compound; space group; case; method; surface energy [J/m2]
Sr₂ZnNBi(010) surface; P2₁/m; 4.2 Å thick film; DFT (r2SCAN); 0.62